Computed values

Formula & Symmetry & System & Functional & Density of states within about 0.4 eV of the Fermi energy [states/eV per atom] \\
\hline
rhombohedral Ca$_2$La$_2$Zn$_2$Al intermetallic & R$\bar{3}$m & superlattice, 2/2 stacking & DFT (PBEsol) & 1.029 \\